At the PBEsol level, MoTe2 [Pnnm] (remark: doubtful) shows a room-temperature resistivity of 53 μΩ-cm. In experiments on MoTe2 (β), the resistivity is 1000 μΩ cm (298 K, electrical conductivity).
At the PBEsol level, AgGa6La [P4/mmm] shows a room-temperature resistivity of 20 μΩ-cm.
At the r2SCAN level, Al5Ru [I4/mcm] shows a room-temperature resistivity of 52 μΩ-cm.
At the r2SCAN level, CaIrGaSi [R3m] shows a room-temperature resistivity of 23 μΩ-cm.
According to r2SCAN, InRh3Zn2 [P4/mmm] has a room-temperature resistivity of 4 μΩ-cm.
According to PBEsol, CuNiP2Sr [I-4m2] has a room-temperature resistivity of 18 μΩ-cm.
According to PBEsol, Mo2NiRh [Cmmm] has a room-temperature resistivity of 16 μΩ-cm.
At the PBEsol level, CuIrW2 [I4/mmm] (remark: doubtful) shows a room-temperature resistivity of 73 μΩ-cm.
According to r2SCAN, GaNiRuZn [F-43m] has a room-temperature resistivity of 5 μΩ-cm.
At the PBEsol level, CuGeSr2 [R3m] shows a room-temperature resistivity of 69 μΩ-cm.
According to r2SCAN, SbTeY2 [R-3m] has a room-temperature resistivity of 22 μΩ-cm.
At the r2SCAN level, AlCu2W [P4mm] shows a room-temperature resistivity of 15 μΩ-cm.
According to r2SCAN, AlCu2Ni [Pmm2] (on the lattice of IrNiCu2) has a room-temperature resistivity of 7 μΩ-cm.
According to PBEsol, Sr2PtAgN [P4/mmm] has a room-temperature resistivity of 10 μΩ-cm.
According to PBEsol, AuIn2SbSn2 [R-3m] has a room-temperature resistivity of 20 μΩ-cm.
According to PBEsol, B6HfTa2 [P6/mmm] (on the lattice of Ta2NbB6) has a room-temperature resistivity of 7 μΩ-cm.
At the PBEsol level, Ir2PdZr [P4/mmm] shows a room-temperature resistivity of 10 μΩ-cm.
According to PBEsol, La2CdAl7 [P4mm] has a room-temperature resistivity of 35 μΩ-cm.
At the PBEsol level, Ge2HfNi2Pd [P4mm] shows a room-temperature resistivity of 75 μΩ-cm.
At the PBEsol level, N3Ti2Zr4 [Cm] (on the lattice of Ti2Nb4N3) shows a room-temperature resistivity of 90 μΩ-cm.
At the PBEsol level, MgOSc3 [Pm-3m] shows a room-temperature resistivity of 24 μΩ-cm.
According to PBEsol, Ba2CuPd [R3m] has a room-temperature resistivity of 37 μΩ-cm.
At the r2SCAN level, NTi3 [Cmmm] shows a room-temperature resistivity of 31 μΩ-cm.
According to r2SCAN, PV [P-6m2] has a room-temperature resistivity of 25 μΩ-cm.